formula & symmetry & case & method & result \\
\hline
monoclinic Ag2S2O5 & P21/m & - & r2SCAN+rVV10 & calculated density 4.66 g/cc; formation energy with respect to competing phases 126 meV per atom; cohesive energy Ec 3.84 eV/atom \\
orthorhombic SrCaV2O6 & Pmc21 & - & r²SCAN & calculated density 4.90 g/cc; formation energy with respect to competing phases 16 meV per atom; cohesive energy Ec 6.04 eV/atom; DOS(EF) 0.27 per eV per atom \\
monoclinic Ti2RuO6 & P21/c & - & r²SCAN & calculated density 5.23 g/cc; formation energy with respect to competing phases 14 meV per atom; cohesive energy Ec 6.24 eV/atom; DOS(EF) 0.17 per eV per atom \\
trigonal Cu7Te2 & P-3m1 & nonmagnetic calculation & r2SCAN+rVV10 & calculated density 8.01 g/cc; cohesive energy Ec 3.80 eV/atom; DOS(EF) 0.239 per eV per atom \\
monoclinic Cd3NiCr8S16 & Cc & - & r²SCAN & calculated density 4.19 g/cc; formation energy with respect to competing phases 18 meV per atom; cohesive energy Ec 3.93 eV/atom \\
orthorhombic SrFeSi2O6 & C2221 & - & r2SCAN+U & calculated density 3.49 g/cc; formation energy with respect to competing phases 24 meV per atom \\
orthorhombic Ti4CrC3 & Pbcm & - & r²SCAN & calculated density 4.77 g/cc; cohesive energy Ec 6.35 eV/atom; DOS(EF) 0.391 per eV per atom \\
triclinic Cs4Ag2VPS8 & P-1 & - & HSE & calculated density 3.41 g/cc; formation energy with respect to competing phases -6 meV per atom \\